Computed values

Task: estimate the rVV10 result for a free-standing 2D crystal of HgB2C8N8 in P-3m1 (1 layer).
Answer: electron affinity 5.11 eV

Task: estimate the HSE06 result for a (0 0 1)-oriented TaVSi surface in Pnma (15.7 Å film) (remark: doubtful: it includes the strain energy of another functional's geometry).
Answer: surface energy per unit area 3.18 J/m^2

Q: What does TASK give for a (0 1 0)-oriented InAlBP3 surface in Imm2 (3.7 Å film)?
A: The electron affinity is 3.48 eV.

Q: What does vdW-DF3-opt2 give for a Sb dopant on a Mo site in WMoS2Te2 in P2_1/m (1 in 4) (remark: doubtful: it includes the strain energy of another functional's geometry)?
A: The substitution energy is 3.73 eV.

Q: What does PBEsol give for a Ca dopant on a Sr site in Sr2Pt3AgAl4 in P-4m2 (1 in 8)?
A: The substitution energy is -0.11 eV.

Task: estimate the mBEEF result for VP4 in C2/c.
Answer: computed band gap 0.00 eV

Q: What does r2SCAN give for TaPt2 in Pnma?
A: The formation energy per atom is -0.77 eV atom⁻¹.

Q: What does HSE06 give for a (1 0 0)-oriented Y2Ni2Cu3 surface in C2/m (4.4 Å film)?
A: The average DOS within approximately ±0.2 eV of the Fermi level is 0.333 states/eV per atom.

Task: estimate the PBEsol result for a (11-20)-oriented BaRh2Zn surface in R-3m (4.4 Å film).
Answer: E_vac − EF 3.84 eV

Task: estimate the SevenNet-0 (machine-learned potential) result for WCo2Ni in I-4m2.
Answer: lowest optical-branch frequency at the BZ center (negative for an imaginary mode) 130.6 cm^-1

Task: estimate the PBEsol result for BaSrUCoO6 in F-43m.
Answer: K0 135 GPa

Task: estimate the r2SCAN result for an As dopant on a Ge site (site 2 of 2) in Y8Ge5S in I-4 (1 in 10).
Answer: substitution energy -1.02 eV